Computed values

[r2SCAN+rVV10] Ni2AuIn in P4/mmm, neutral Ni vacancy, 32-atom cell, from the pure elements: defect formation energy = 0.4 eV
[GGA-PBEsol] Al1 Mg1 Y4 Zn2 in R-3m, #166: bulk modulus = 59 GPa
[CAM-B3LYP] Al2 Fe2 Ir1 Rh1 Ti2 in P-4m2, #115: calculated largest energy gap near the Fermi level = 3.866 eV, calculated electronic gap between occupied and empty levels = 3.866 eV
[GGA-PBEsol] ordered Ga0.6Al0.4P0.8Sb0.2 in Imm2, #44: Hill-averaged shear modulus GH = 43.92 GPa, Hill-averaged Young's modulus = 110.8 GPa, Poisson's ratio (Hill) = 0.261, Vickers hardness HV from an empirical formula = 6.632 GPa, vL (polycrystal) = 5.916 km s⁻¹
[HSE] Al1 As3 Ga2(010) in Cc, #9, t_film = 10.4 Å: conduction band minimum below the vacuum level = 3.6 eV
[TM] Mg3AuAg2, (101) film, about 9 Å thick ({310} on the underlying cubic axes), with Cu for the outermost Ag: E_vac − EF = 3.7 eV
[r²SCAN] Cr1 V1(110) in Imma, #74, t_film = 9.4 Å: average DOS within approximately ±0.2 eV of the Fermi level = 0.973 states/eV per atom
[r²SCAN] MoPd2Si3 in Pmc21: average DOS within approximately ±0.4 eV of the Fermi level = 0.265 states/eV per atom
[r2SCAN+SOC] Bi1 In1 Te2(11-20) in R3m, #160, t_film = 13.1 Å: conduction band minimum below the vacuum level = 4.2 eV
[GGA-PBEsol] Ba8 Ir1 Sr6 in R-3, #148, La on the Ba site (12-fold site), 1/16 substitution: energy of substitution = 0.9 eV
[GGA-PBEsol] Ba1 Cr2 K2 O8 in R-3m, #166, vanadium on the Cr site, 1/4 substitution: total magnetization of the cell = 0.999 μB, highest spin magnetic moment among all atomic sites = 0.202 μB
[BLYP] bcc Ta: average DOS within approximately ±0.4 eV of the Fermi level = 1.450 states/eV per atom
[LDA] Cu1 Ga1 Zn3(010) in Cmcm, #63, t_film = 17.2 Å (remark: doubtful: it includes the strain energy of another functional's geometry): surface formation energy = 1.6 J/m²
[GGA-PBEsol] Al1 Ir1 Ta1(10-10) in P-62m, #189, t_film = 12.8 Å: E_vac − EF = 4.6 eV
[GGA-PBEsol] Co2 Ga3 Mn1(110) in P4/mmm, #123, t_film = 3.9 Å: average DOS within approximately ±0.2 eV of the Fermi level = 1.244 states/eV per atom, spin polarisation near the Fermi level = -62.23 %, highest spin magnetic moment among all atomic sites = 3.505 μB
[HISS] Cu2ZnAlTe4 in I-42m, neutral Cu vacancy, 32-atom cell: average DOS within approximately ±0.4 eV of the Fermi level = 0.447 states/eV per atom